Crystal  Space group  System  Theory  Remark  Result
Ti2Ni-type Mg2Pd  -  crystal structure from r2SCAN  PBEsol + Boltzmann transport with a constant mean free path  the same calculation in r2SCAN missed its lab check  ordinary R_H at 295 K (low-field limit, negative if electron-like) -1.27 ×10⁻¹⁰ m³/C
Cu9 Mg2 Y1  P6_3/mmc, No. 194  crystal structure from r2SCAN  PBEsol + Boltzmann transport with a constant relaxation time  the same calculation in r2SCAN missed its lab check on Hall coefficients for a constant mean free path; so anisotropic that a polycrystal's value can lie far from the mean  ordinary Hall effect (OHE) coefficient in a weak a-axis magnetic field at 295 K (negative for electrons) 3.15 ×10⁻¹⁰ m³/C; normal Hall coefficient at 295 K in a weak magnetic field parallel to c (negative for n-type conduction) -0.501 ×10⁻¹⁰ m³/C; orientation-averaged normal Hall coefficient at 295 K (low field, negative for n-type conduction) 1.93 ×10⁻¹⁰ m³/C